We ran r2SCAN meta-GGA on Er$_{3}$FeGe$_{3}$ (space group Cmcm) and found that its plasma frequency is 2.20 eV, its rms Fermi velocity is 2.69 ×10⁵ m/s, its resistivity times mean free path is 29.0 ×10⁻¹⁶ Ω m², its lowest plasma frequency is 1.87 eV, its highest plasma frequency is 2.56 eV and its resistivity times mean free path along best axis is 21.6 ×10⁻¹⁶ Ω m². When the 121Sb Mössbauer parameters of In$_{5}$Sb (space group P$\bar{6}$2m) is calculated with r2SCAN meta-GGA, the isomer shift against InSb (Sb) is -3.38 mm/s.